zinc-blende AlSb(110), 13.1 Å slab
functional: PBE+D4
ionization energy: 4.93 eV
experiment: ionisation energy = 5.15 eV (single crystal, (110) face, photoelectric threshold)

rutile MgF$_2$(110), 9.8 Å slab
functional: PBEsol
ionization energy: 8.78 eV

Zn2PBr in P3m1, sheet, 2 layers
functional: r²SCAN+D3(BJ)
ionization energy: 4.13 eV

hexagonal Na$_3$I$_2$Br(11$\bar{2}$0) in P$\bar{6}$m2, 8.6 Å slab
functional: HSE06
ionization energy: 6.89 eV

PbCd2S3 in Imm2, (100) surface, 4.2 Å film
functional: HSE06@PBE
ionization energy: 6.17 eV

ZnO in F-43m, (110) surface, 9.8 Å film
functional: HSE06@PBE
ionization energy: 7.51 eV
experiment: ZnO (P63mc): ionisation energy = 8 eV (approximate)

rhombohedral GeSb$_2$Te$_4$ in R3m, sheet, 1 monolayer
functional: HSE06
remark: doubtful
ionization energy: 4.83 eV

trigonal WSSe in P$\bar{3}$m1, sheet, 1 monolayer
functional: PBE
remark: doubtful
ionization energy: 5.74 eV

chalcostibite CuSbS$_2$(010), 9.6 Å slab
functional: PBE+D3
ionization energy: 5.04 eV
experiment: CuSbS2 (Pnma): ionisation energy = 4.98 eV (surface cleaned in vacuo, no thermal treatment, Sb- and S-rich surface, XPS)

orthorhombic ZrO$_2$(100) in Pca2$_1$, 5.3 Å slab
functional: PBEsol
ionization energy: 7.36 eV

CuPt-ordered InGaAs2 in R3m, (11-20) surface, 10.4 Å film
functional: PBE
ionization energy: 4.87 eV

Si$_3$N$_4$, (0001) film, ~7 Å thick, outermost N replaced by P
functional: HSE06@PBE
ionization energy: 6.71 eV

rhombohedral Bi2Se3 in R-3m, sheet, 1 layer
functional: rSCAN
ionization energy: 6.22 eV

monoclinic Sb$_4$S$_5$Se in Cm, sheet, 1 monolayer
functional: HSE06@PBE
remark: doubtful
ionization energy: 5.81 eV

rhombohedral InGaSe$_2$ in R3m, sheet, 1 monolayer
functional: r²SCAN
remark: doubtful
ionization energy: 6.36 eV

InGaMgO4 in R3m, (11-20) surface, 8.4 Å film
functional: r²SCAN
ionization energy: 6.24 eV

vacancy-ordered double perovskite Cs$_2$SnBr$_6$(111) in Fm$\bar{3}$m, 12.5 Å slab
functional: PBEsol
ionization energy: 6.27 eV

rhombohedral Sc$_3$AlN$_4$(11$\bar{2}$0) in R$\bar{3}$m, 4.6 Å slab
functional: HSE06
ionization energy: 3.79 eV

trigonal ZnHgSSe(11$\bar{2}$0) in P3m1, 4.1 Å slab
functional: PBE
ionization energy: 5.99 eV

Ga2TeSe in R3m, sheet, 1 layer
functional: revPBE+D3(BJ)
remark: doubtful
ionization energy: 4.96 eV

SnS$_2$, sheet
functional: r²SCAN
ionization energy: 7.13 eV

rhombohedral In$_5$P$_2$AsSb$_2$(11$\bar{2}$0) in R3m, 4.4 Å slab
functional: WC
ionization energy: 5.07 eV

hexagonal diamond Sn(0001), H-terminated 15.1 Å slab
functional: PBE
ionization energy: 4.42 eV

B2 KCl(110) in Pm$\bar{3}$m, 8.1 Å slab
functional: PBEsol
ionization energy: 5.54 eV
experiment: KCl (Fm-3m): ionisation energy = 8.72 eV (photoelectric threshold)

K2PtC2 in P-3m1, (11-20) surface, 5.1 Å film
functional: HSE06@PBE
ionization energy: 2.04 eV

rock-salt CsCl(110) in Fm$\bar{3}$m, 22.5 Å slab
functional: SCAN
ionization energy: 5.76 eV
experiment: CsCl (Pm-3m): ionisation energy = 7.71 eV (photoelectric threshold)

monoclinic InGaS$_3$(010) in Cc, 13.3 Å slab
functional: PBEsol
ionization energy: 5.98 eV

rhombohedral Sb$_2$STe$_2$ in R3m, sheet, 2 ML
functional: PBE+D3(BJ)
remark: doubtful
ionization energy: 5.67 eV

orthorhombic GaSBr in Pmmn, sheet, 1 monolayer
functional: PBE+D3(BJ)
ionization energy: 6.35 eV

alpha-CsHF$_2$(100), 12.2 Å slab
functional: PBEsol
ionization energy: 7.55 eV

Sb$_4$S$_3$Te$_3$, sheet
functional: PBE+D3
remark: doubtful
ionization energy: 5.98 eV

tetragonal HfO$_2$(100) in P4$_2$/nmc, 5.3 Å slab
functional: PBEsol
ionization energy: 4.65 eV